Computed values

r2SCAN run on x-Ca2SiO4 [#14] finished: C11 = 105 GPa, C12 = 80.1 GPa, C13 = 55.0 GPa, C22 = 168 GPa, C23 = 75.4 GPa, C33 = 123 GPa
r²SCAN+rVV10 run on K2CsBP2 [#15] finished: magnitude of e²qQ/h at the K site = 2.70 MHz, maximum potassium nuclear quadrupole resonance (NQR) frequency = 1.49 MHz, V_zz at the B nucleus = -2.92 ×10²¹ V/m², EFG asymmetry parameter η at the B site = 0.02, magnitude of e²qQ/h at the B site = 2.86 MHz, maximum boron nuclear quadrupole resonance (NQR) frequency = 1.43 MHz
r²SCAN+rVV10 run on C6H2ClLi2N9 [#1] finished: effective mass of electrons = 1.80 m₀
r2SCAN run on GaPdTa [#107] finished: Ta-5d N(E_F) per eV per Ta atom = 0.52, Pd-4d N(E_F) per eV per Pd atom = 0.31, Ga-4s N(E_F) per eV per Ga atom = 0.036, Ga-4p N(E_F) per eV per Ga atom = 0.13
r²SCAN+rVV10 run on SrSn2Te3 [Pmc21] finished: d_NN(Sn–Te) = 2.92 Å, d_NN(Sr–Te) = 3.35 Å
r²SCAN+rVV10 run on Ba2TeCl2 [P-3m1] finished: avg. Bader charge (Ba) = 1.53 e, avg. Bader charge (Te) = -1.40 e, avg. Bader charge (Cl) = -0.83 e
r²SCAN+U+rVV10 run on VCaKBr6 [#15] finished: atomic volume = 32.7 Å³/atom
r2SCAN run on PuAgLiF6 [#163] finished: total magnetic moment per atom = 0.44 μ_B/atom
r²SCAN+rVV10 run on AgAlSnSe4 [I-4] finished: C16 = 0.5 GPa
r²SCAN+U run on monoclinic Mo5UO16 finished: calculated smallest direct band-gap energy E_g,dir = 1.17 eV, bandgap calculated with spin–orbit coupling (SOC) = 1.11 eV
r2SCAN run on CdCs6F8 [#148] finished: energy separation between the two highest valence bands = 0.00 eV
r2SCAN run on GaAg3Pd6 [#11] finished: E_f = -0.23 eV per atom
r2SCAN run on Ga4Pt2Ca [#62] finished: d_NN(Pt–Ga) = 2.53 Å, d_NN(Ca–Ga) = 3.00 Å
r2SCAN run on CuMgCa4 [#216] finished: avg. Bader charge (Ca) = 1.10 e, avg. Bader charge (Mg) = -1.76 e, avg. Bader charge (Cu) = -2.66 e
r2SCAN run on Ca2ScAg2 [P4/mbm] finished: lightness (L*) = 85, a* = -1, CIELAB b* (+ yellow, − blue) = -2, colour coordinate C* (CIELAB) = 2
r2SCAN run on BiPd6Cr [#123] finished: total magnetic moment per atom = 0.00 μ_B/atom